Calculated properties

According to r²SCAN, an O atom (bonded to 1 In and 3 Zn; 2.89 Å from the defect) at interstitial H (charge -1; as a hydroxyl; nearest metals Ga at 2.4 Å, In at 2.5 Å, Zn at 2.6 Å, In at 2.7 Å and Zn at 2.7 Å) in amorphous InGaZnO₄ generated with a cooling rate of 270 K/ps (remark: such values missed their lab check; a learned potential made the glass; it may ionize in a larger cell; metals trap two of the electrons, and in HSE06 such forms are almost never as stable as charge +1; includes a lasting rearrangement of the glass) has a ¹⁷O quadrupolar coupling constant C_Q of 2.15 MHz and an EFG asymmetry parameter η of 0.56.